Simulation summary

When an O atom (bonded to 2 In and 2 Zn at 2.04 to 2.12 Å) in indium zinc oxide (amorphous, 1 In per 1 Zn) (quenched structure 1, no defects) is calculated with HSE06 on r²SCAN geometries (remark: such values missed their lab check; a learned potential made the glass), the ¹⁷O C_Q is -2.06 MHz.